Calculated properties

PBE0-D3(BJ) on a saddle from the learned potential OrbMol-v2 predicts that the gas-phase oxygen transfer Cu(hfac) + N2O → CuO(hfac) + N2 (hfac: hexafluoroacetylacetonate) (remark: not checked against measurements; DFT didn't confirm this saddle; a far lower saddle may exist) has an electronic energy of the transition state for step 1 of 2 with respect to the separated reactants, triplet pathway of 134.3 kJ/mol. r2SCAN predicts that Fe_i migration in tetragonal Ti2CN (space group #141) (atomically ordered alloy) has a Bader charge on Fe in the most stable configuration of 0.49 e, a local magnetic moment on Fe in the most stable configuration of 1.50 μ_B, a defect relaxation volume in the ground state of 17.3 Å3, a closest Fe-C contact in the lowest-energy structure of 1.91 Å, a closest Fe-N contact in the lowest-energy structure of 1.91 Å and a closest Fe-Ti contact in the lowest-energy structure of 2.17 Å. harmonic transition-state theory on rev-vdW-DF2 gives the reaction Si2H6* → 2 SiH3* on Ru(0001) precovered with 2.5 acac per nm² (1.59 nm² cell, acac: acetylacetonate) (remark: this method missed its lab check on clean surfaces' barriers; any barrier to entering the layer is left out) a log10 of the reactive sticking probability at 300 °C, assuming no blocking by the layer of 0.0. r2SCAN ΔSCF on r2SCAN+rVV10 geometries gives an O atom (in a molecule with no bond to the surface; bonded to H and Si; accepting 2 H bonds from O, donating an H bond to O) of intact adsorbed SiMe3(OH) on α-cristobalite SiO2(101) with 4.9 single silanols per nm² (coverage 0.61 per nm²) (remark: its lab check passed, but had no case like this) an O 1s binding energy (referenced to the vacuum level of the adsorbate-free surface, calibrated to one measured line) of 538.06 eV, an O 1s binding energy shift relative to the substrate peak of 0.09 eV, an initial-state component of the O 1s binding energy shift with respect to the substrate line of 0.02 eV and a core-hole screening contribution to the O 1s BE shift relative to the substrate signal of 0.07 eV. PBEsol on HSE06 geometries predicts that Hg at the Si position in 4H-SiC (4H polytype, charge 0, spin 1, on the hexagonal site of Si, about Cs symmetry, nucleus: C with 4 Si at 1.88 to 1.89 Å, 2.88 Å from the atom with the most spin, mean of 2 alike) has an isotropic HFCC for ¹³C of 5.65 MHz, a dipolar ¹³C hyperfine coupling constant T (A∥ = a_iso + 2T) of 2.59 MHz and a local spin population from Voronoi analysis of 0.048 electrons. PBEsol predicts that Ta_3 cluster on 1L-MoSe2 (putative global minimum, unreacted with the surface) (remark: the same calculation in r2SCAN+rVV10 missed its lab check; rests on an intact structure that is metastable against reacting with the surface) has a −E_form per atom of the adsorbed cluster, relative to isolated adatoms (positive = stable) of 2.49 eV, an adatom detachment energy (one atom, final state an isolated adatom) of 4.88 eV, an E/atom above the bulk metal of 3.59 eV and an Eb/n relative to isolated gas-phase atoms (positive = bound) of 5.34 eV. DD-RSH-CAM gives Br at the P position in tetragonal ordered In0.5Al0.5P (space group #115) a nearest-neighbour distance dNN of Br (neighbour: Al), charge +2 of 2.69 Å, a distance of the Br atom from the lattice site, charge +2 of 0.02 Å, a nearest-neighbour distance dNN of Br (neighbour: Al), charge 0 of 2.46 Å and a distance of the Br atom from the lattice site, charge 0 of 0.94 Å. harmonic transition-state theory on RPBE//rev-vdW-DF2 gives the reaction Ir(acac)3* → Ir(acac)2* + acac* on Ir(211) precovered with 5.5 H per nm² (1.82 nm² cell, acac: acetylacetonate) (remark: DFT didn't follow the whole path; may be too fast, as any rise to the separated fragments isn't counted; the reactant is unbound in this method, so this means little) a log10(k1/s⁻¹), forward step, T = 200 °C of -1.0, a log10(k1/s⁻¹), forward step, T = 300 °C of 1.7 and a log10(k1/s⁻¹), forward step, T = 400 °C of 3.7. HSE06 (partly with r2SCAN force constants) + T-matrix and Boltzmann transport predicts that C at the N position in beta-Si3N4 (N(2c, C₃ axis) site, charge +1, C displaced off the lattice site, without free-carrier scattering, 1e20 cm⁻³ defects) (remark: the same calculation in r2SCAN missed its lab check on dopants that give free carriers; the defect's scattering is probably a little low; this method makes the pure crystal's conductivity far too high) has a mean phonon-defect scattering rate at 2 THz (force-constant perturbation only) of 0.28 ns⁻¹, a mean phonon-defect scattering rate at 3 THz (force-constant perturbation only) of 3.0 ns⁻¹, a mean phonon-defect scattering rate at 4 THz (force-constant perturbation only) of 4.3 ns⁻¹, a mean phonon-defect scattering rate at 6 THz (force-constant perturbation only) of 50 ns⁻¹, a mean phonon-defect scattering rate at 8 THz (force-constant perturbation only) of 80 ns⁻¹ and a mean phonon-defect scattering rate at 12 THz (force-constant perturbation only) of 96 ns⁻¹. r2SCAN+rVV10 predicts that the Sb_3 cluster on a 1T-HfS2 monolayer (lowest-energy flat-lying configuration) has a smallest Sb-Sb separation within the cluster of 2.72 Å, a d_min to surface S of 2.81 Å, a Bader net charge on the supported cluster (positive = electron-deficient) of 0.63 e, a Hirshfeld net spin population N↑ − N↓ of the cluster of 0.0 μ_B and a cluster–support adhesion energy, E_adh (gas-phase cluster fixed in the adsorbed geometry as reference, positive for binding) of 1.01 eV. harmonic transition-state theory on optB88-vdW//rev-vdW-DF2 gives the elementary step Hf(NH2)F2* → HfF2* + NH2* on HfN(100) with mixed Hf/N termination (remark: the same calculation in rev-vdW-DF2 missed its lab check on barriers) a log10(k1/s⁻¹), forward step, T = 200 °C of 1.4, a log10(k1/s⁻¹), forward step, T = 300 °C of 3.4, a log10(k1/s⁻¹), forward step, T = 400 °C of 4.7 and a log10 of the site-normalized backward rate constant in s⁻¹ at unit coverages, 300 °C of 9.0. LAK on r2SCAN geometries predicts that a Ga atom (neighbours O at 1.82, 1.82, 1.85 and 1.88 Å; nearest metal Zn at 2.95 Å; 2.29 Å from the defect) at interstitial H (charge +1; as a hydroxyl; nearest metals Ga at 2.3 Å, Ga at 2.5 Å, Ga at 2.5 Å, Ga at 2.9 Å and Zn at 3.0 Å) in amorphous phase of In-Ga-Zn-O with 2:3:1 cation stoichiometry (remark: such values missed their lab check; a learned potential made the glass; includes a lasting rearrangement of the glass) has a ⁷¹Ga C_Q of -19.6 MHz and an electric field gradient asymmetry parameter of 0.42. r2SCAN+rVV10 predicts that a surface Hf atom (bonded to 6 O, and to O of the adsorbate; 1.2 Å below the adsorbate-free surface's top heavy atom) beside intact adsorbed CO2 on clean m-HfO2(001) (surface coverage 0.95 nm⁻²) (remark: the surface is metastable, as it has a lower form) has a shortest Hf–O bond length of 1.99 Å, a maximum Hf–O bond length of 2.30 Å and a Hf–O bond length to the adsorbate of 2.28 Å. harmonic transition-state theory on RPBE//rev-vdW-DF2 predicts that cleavage of SiH4* into SiH3* + H* on a NbSi2(10-12) slab terminated by Si and pre-covered by 3.9 N(CH3)2 per nm² (surface cell area 1.53 nm²) (remark: the layer rearranges into a higher form than its reference, and a lower one may exist; it may split as it lands; the reactant is unbound in this method, so this means little) has a log10(k1/s⁻¹), forward step, T = 200 °C of 13.0, a log10(k1/s⁻¹), forward step, T = 300 °C of 13.1 and a log10(k1/s⁻¹), forward step, T = 400 °C of 13.1. PBE0-D3(BJ)//ωB97X-D3(BJ) gives the reaction of W(NH2)3F3 with NH3 to form W(NH2)4F2 and HF in the gas phase (remark: the same calculation in ωB97M-V missed its lab check on activation energies; the saddle lies below the separated products) an enthalpy of activation at 298 K (singlet pathway, from separated reactants) of 77.9 kJ/mol. harmonic transition-state theory on r2SCAN+rVV10//rev-vdW-DF2 predicts that the elementary step Mo((CH3)3CN)2Cl2* → Mo((CH3)3CN)2Cl* + Cl* on an Zn-precovered (14.3 nm⁻²) Mo(110) slab (surface cell area 1.75 nm²) (remark: the same calculation in rev-vdW-DF2 missed its lab check on clean surfaces' barriers; may be too fast, as any rise to the separated fragments isn't counted) has a log10 of the reactive uptake coefficient per gas-surface collision at T = 300 °C of 0.0.